First-principles data

At the rev-vdW-DF2 level, atomic F on the Cu(111) surface (the most weakly bound atom of an adsorbed layer of 9.9 F atoms/nm² (5 per cell), with the others left on the surface, most stable site) shows a frozen-host frequency of the lowest-lying of the three vibrational modes of the fluorine atom of 161 cm⁻¹, an intermediate frequency among the three frozen-host vibrational modes of the fluorine atom of 238 cm⁻¹ and a F vib. freq. (fixed host, max. of 3 modes) of 351 cm⁻¹.

According to rev-vdW-DF2, subsurface interstitial F under the Al/Sc-terminated Al3Sc(111) surface (the most weakly bound atom of an adsorbed layer of 4.6 F atoms/nm² (4 per cell), with the others left on the surface, most stable site up to 2.15 Å deep) (remark: metastable, as a structure with another adatom moved lies lower) has a frozen-host frequency of the lowest-lying of the three vibrational modes of the fluorine atom of 174 cm⁻¹, an intermediate frequency among the three frozen-host vibrational modes of the fluorine atom of 268 cm⁻¹ and a F vib. freq. (fixed host, max. of 3 modes) of 351 cm⁻¹.

According to r²SCAN, an extra F atom in amorphous MoN (in one cell, at the most stable site, with nearby atoms Mo 2.12, Mo 2.13, Mo 2.30 Å away) (remark: a most stable site has a host atom moved to another place, and a lower one may have been missed; a learned potential made the glass) has a F vib. freq. (lowest of 3, fixed host) of 259 cm⁻¹, a partial-Hessian vibrational frequency (only the F atom displaced, middle of three modes) of 290 cm⁻¹ and an ω$_{max}$ of the three F vibrational modes in the frozen-host approximation of 500 cm⁻¹.

At the rev-vdW-DF2 level, the transition state for inward diffusion of F at IrAl(110) with mixed Al/Ir termination (2.0 fluorine atoms nm⁻², on the path linking the energetically preferred shallow (≤ 2.15 Å) and deeper (2.15–4.3 Å) subsurface positions) shows a lower frequency of the two F modes orthogonal to the reaction coordinate in a rigid host of 395 cm⁻¹ and a higher of the two F vibrational frequencies perpendicular to the path (host atoms fixed) of 643 cm⁻¹.

According to r²SCAN, one additional F atom incorporated in an amorphous Ti$_{35}$Al$_{15}$N$_{50}$ matrix (in one cell, at the most stable site, with nearby atoms Al 1.82, Al 1.97, Ti 2.27 Å away) (remark: a learned potential made the glass) has a F vib. freq. (lowest of 3, fixed host) of 277 cm⁻¹, a partial-Hessian vibrational frequency (only the F atom displaced, middle of three modes) of 356 cm⁻¹ and an ω$_{max}$ of the three F vibrational modes in the frozen-host approximation of 486 cm⁻¹.

According to rev-vdW-DF2, the transition state of fluorine in-diffusion at the silicon-terminated CoSi$_{2}$(111) surface (the most weakly bound atom of an adsorbed layer of 4.0 F atoms/nm² (2 per cell), with the others left on the surface, between its most stable site up to 2.58 Å deep and that 2.58 to 5.16 Å deep) (remark: a whole plane shifted sideways, so it may depend on the slab's size; the saddle leads to a state with a displaced host atom) has a lower frequency of the two F modes orthogonal to the reaction coordinate in a rigid host of 251 cm⁻¹ and a higher of the two F vibrational frequencies perpendicular to the path (host atoms fixed) of 515 cm⁻¹.

According to rev-vdW-DF2, the transition state for diffusion of F into the Si-terminated TaSi2(10-12) surface (1.0 F atoms/nm², between its most stable site up to 2.15 Å deep and that 2.15 to 4.3 Å deep) (remark: the saddle leads to a state with a displaced host atom) has a lower frequency of the two F modes orthogonal to the reaction coordinate in a rigid host of 311 cm⁻¹ and a higher of the two F vibrational frequencies perpendicular to the path (host atoms fixed) of 498 cm⁻¹.

According to rev-vdW-DF2, interstitial F in the W(110) subsurface (1.8 × 10¹⁴ F atoms/cm², most stable position down to a depth of 2.15 Å) has a frozen-host frequency of the lowest-lying of the three vibrational modes of the fluorine atom of 237 cm⁻¹, an intermediate frequency among the three frozen-host vibrational modes of the fluorine atom of 342 cm⁻¹ and a F vib. freq. (fixed host, max. of 3 modes) of 457 cm⁻¹.

At the rev-vdW-DF2 level, atomic F on the Si-terminated tetragonal MoSi2(112) surface (1.2 fluorine atoms per square nanometre, energetically most favourable site) shows a frozen-host frequency of the lowest-lying of the three vibrational modes of the fluorine atom of 108 cm⁻¹, an intermediate frequency among the three frozen-host vibrational modes of the fluorine atom of 124 cm⁻¹ and a F vib. freq. (fixed host, max. of 3 modes) of 604 cm⁻¹.

At the r²SCAN level, an extra F atom in amorphous Ru50Ta50 (in one cell, at the most stable site, with nearby atoms Ta 2.09, Ta 2.20, Ta 2.30, Ta 2.42 Å away) (remark: a learned potential made the glass) shows a F vib. freq. (lowest of 3, fixed host) of 214 cm⁻¹, a partial-Hessian vibrational frequency (only the F atom displaced, middle of three modes) of 296 cm⁻¹ and an ω$_{max}$ of the three F vibrational modes in the frozen-host approximation of 427 cm⁻¹.

At the r²SCAN level, an extra F atom in amorphous WN (in one cell, at the most stable site, with nearby atoms W 2.04, W 2.04, N 2.32, N 2.34 Å away) (remark: a learned potential made the glass) shows a F vib. freq. (lowest of 3, fixed host) of 278 cm⁻¹, a partial-Hessian vibrational frequency (only the F atom displaced, middle of three modes) of 319 cm⁻¹ and an ω$_{max}$ of the three F vibrational modes in the frozen-host approximation of 586 cm⁻¹.

According to r²SCAN, one additional F atom incorporated in an amorphous Ti$_{35}$Si$_{22}$N$_{43}$ matrix (in one cell, at the highest saddle of the easiest endless path, with nearby atoms Si 1.76, Ti 2.27, Ti 2.50, Ti 2.73 Å away) (remark: a learned potential made the glass; no mode is imaginary here, as the unstable one also moves the host) has a F vib. freq. (lowest of 3, fixed host) of 194 cm⁻¹, a partial-Hessian vibrational frequency (only the F atom displaced, middle of three modes) of 244 cm⁻¹ and an ω$_{max}$ of the three F vibrational modes in the frozen-host approximation of 397 cm⁻¹.